DFT results

Sc5SbSe4 (Immm)
functional: r2SCAN+rVV10
shear modulus μ: 46 GPa
E: 117 GPa

Zn3BeS4 (I-42m)
functional: r2SCAN+rVV10, Reuss's bound at 300 K
bulk modulus in the Reuss approximation at 300 K using r²SCAN with van der Waals corrections: 82.7 GPa

CaCu5-type Ni5Y, (21-30) face
functional: DFT (r2SCAN)
surface energy: 2.20 J/m2

Zr4CN3 (C2/m)
functional: DFT (r2SCAN)
line resistivity at 8 nm linewidth and 300 K (square cross-section, r2SCAN): 23.0 micro-ohm cm

Ir5In2Sn5 (I4mm)
functional: isotropic Eliashberg theory in r2SCAN
superconducting T_c within the isotropic approximation to Eliashberg theory: 0.5 K

SnSiSe3 (C2/m)
functional: HSE06, with r2SCAN's spin-orbit correction
calculated photodiode E_g: 1.43 eV

Na2CrO4 (sodium chromate) (Cmcm), (010) face, no spin
functional: DFT (r2SCAN)
surface energy: 0.33 J/m2

Hf2CaP3 (P-3m1)
functional: r2SCAN, intrinsic part, bands filled at 300 K
unconventional spin Hall conductivity (r²SCAN, spin polarisation along the spin flow): 8 ħ/e S/cm
spin-Hall conductivity (SHC) at the r²SCAN level: -29 ħ/e S/cm

Li4V3OF11 (P1)
functional: r2SCAN+U
mean free path at which the normalized cumulative κ_ph reaches 0.5 at 300 K in r²SCAN+U BTE calculations: 13.7 nm
relative weight of four-phonon processes in the scattering of heat-conducting phonons at 300 K (r2SCAN+U Boltzmann transport): 16.0 %
normalised phonon thermal conductivity κ_ph/κ_ph,bulk at grain size d = 50 nm and T = 300 K (r2SCAN+U): 83.1 %

Ga3Co4Ge (R3), (21-31) face
functional: DFT (r2SCAN)
surface energy: 1.55 J/m2

Sc2NiGaSi5 (Amm2)
functional: linear response in r2SCAN
EPC constant λ: 0.52

Zn4CdTe5 (I-4), temperature: 600, bands: hse06, carriers: electrons, doping: 19
functional: strained cells' levels (r2SCAN, without spin-orbit coupling)
electron deformation potential: 6.7 eV

BiSn2Ba (Cm)
functional: DFT (r2SCAN)
degree of current spin polarization (negative when minority-spin dominated): 0.00 %
ω_p,min over all directions: 2.27 eV
maximum plasma frequency over all directions: 3.46 eV
ρ × λ: 32.8 10⁻¹⁶ Ω m²
ρλ along the best axis: 24.1 10⁻¹⁶ Ω m²
highest ρλ among the transport axes: 45.8 10⁻¹⁶ Ω m²

Zn4Pt2Y (I4/mmm)
functional: DFT (r2SCAN)
magnetization M: 0.00 μB/atom

FeMg4O5 (C2/m)
functional: r2SCAN+U
formation energy: -2.72 eV/atom

Ta3Se2 (I4/mmm)
functional: r2SCAN+rVV10, at 300 K with vibrations
V(300 K) from r2SCAN with phonon contributions: 19.56 Å^3/atom

GaAg2NaF6 (P21/c), (010) face
functional: DFT (r2SCAN)
ionisation energy: 6.99 eV

InAu2Ca (P63/mmc), wavelength: 633, thickness: 10
functional: r2SCAN, for the best-conducting or the mean polarisation
remark: above a zero of ε1 at 4.21 eV that is too damped to count
lowest plasmon energy (best-conducting or mean polarization): 11.08 eV

chalcopyrite BeSiAs2 (I-42d), temperature: 300
functional: hybrid DFT (HSE06)
BTE-calculated κ_latt in the direction of easiest heat flow at 300 K (DFT-HSE06): 140.33 W/(m·K)
direction-averaged LTC in the isotopically pure limit at 300 K (phonon BTE at the HSE06 level): 140.02 W/(m·K)
relative weight of the four-phonon channel in the scattering of phonons that carry heat, from HSE06-based Boltzmann transport at 300 K: 14.4 %
MFP below which phonons contribute 50% of κ_lat at 300 K (HSE06, BTE): 434.1 nm
300 K lattice thermal conductivity (LTC) along a from the Peierls–Boltzmann equation using HSE06: 137.73 W/(m·K)
lattice thermal conductivity κ_b at 300 K from HSE06 BTE calculations: 137.73 W/(m·K)

Ni4Sc3As4 (Immm)
functional: isotropic Eliashberg theory in r2SCAN
superconducting T_c within the isotropic approximation to Eliashberg theory: 0.0 K

Sb8Se3 (R-3m)
functional: r2SCAN+rVV10
formation energy: -0.11 eV/atom

Rb2SnAs2 (Ibam)
functional: r2SCAN+rVV10
calculated energy gap: 1.21 eV

Pb3BaLi2 (P6/mmm), gap: HSE06, wavelength: 248, period: 100, width: 30, height: 150
functional: PBEsol, with independent particles
film n at 248 nm: 0.97
Im(ñ) of the film at 248 nm: 2.32

Sc5O7 (C2/m), (101) surface
functional: DFT (r2SCAN)
surface energy: 1.28 J/m2